We ran RPBE on rescaled r²SCAN geometries on the V_Ti–Cl complex in hexagonal AlTi2C (P63/mmc, #194) (remark: not checked against measurements; the lone vacancy reconstructs, with one Al atom moved from its own site to a site of Ti) and found that its base-10 logarithm of the number of vacancies per host atom needed to bind half of the chlorine atoms at 100 °C is -47.6, its base-10 logarithm of the number of vacancies per host atom needed to bind half of the chlorine atoms at 400 °C is -26.8 and its base-10 logarithm of the number of vacancies per host atom needed to bind half of the chlorine atoms at 800 °C is -17.2.